Simulation summary

Compound  Method  Result
C for Ge in plane 2 (site 2, with 4 Ge as neighbours) at a contact of amorphous Ti0.50Ge0.50 on Ge, sample 1  PET-MAD (a learned potential, unrelaxed)  segregation energy with respect to a bulk site 0.154 eV
+8%-strained lutetium (0001) surface with adsorbed O atoms  PET-MAD (a learned potential)  O chemisorption energy at 1/4 ML -7.61 eV; incremental adsorption energy of O from 1/4 to 1/2 ML coverage -7.51 eV; adsorption energy E_ads of the O added between 1/2 and 1 ML -7.45 eV; perpendicular O vibrational frequency at 1/4 ML 142 cm-1
Si-site P at the junction of amorphous Ti₀.₆₂(Si,Ge)0.38 with Si₀.₅Ge₀.₅ (sample no. 1, layer 4, site no. 1, local environment: 2 Ge, 2 Si)  a tunnelling model on HSE06 + spin-orbit coupling  base-10 logarithm of the contact resistivity in Ω·cm² -9.40
Ga_Si at the a-Ti₀.₅₀Si₀.₅₀/Si contact (sample 19, plane 2, site 4, neighbours: 1 Ti, 4 Si)  r2SCAN (VASP, relaxed, force limit: 0.01)  segregation energy with respect to a bulk site -0.883 eV; electron SBH shift 0.322 eV; dopant-induced volume change 0.940 Å^3
Si hopping along Sn(for Si³⁺)-O-Si⁴⁺ at a Si(110)/SiO2 interface, model D (across 28: Si-O-Si 158°)  PET-MAD (a learned potential)  form. energy w.r.t. the atom in c-Si 3.47 eV; E_final − E_initial for the jump 0.544 eV
a Σ7 twist (111) grain boundary in Cu  LDA (CP2K, on a learned potential's structure)  specific grain boundary resistance 0.1006 fΩ m²
Cu Σ11(113) grain boundary with O at interstitial sites 1 and 2 (4-fold supercell)  PET-MAD (a learned potential)  mean segregation energy ΔE_seg per point defect -0.49 eV; boundary energy γ -0.0274 J m⁻²; excess volume V_ex 0.439 Å
Sn for Si in plane 2 (site 1, with 1 Ge and 3 Si as neighbours) at a contact of amorphous Ti0.50(Si,Ge)0.50 on Si0.5Ge0.5, sample 13  r²SCAN  dopant-induced volume change 7.38 Å^3; residual energy E_res after removing the dopant 0.00048 eV; abs(ΔV) remaining after removal of the dopant 0.029 Å^3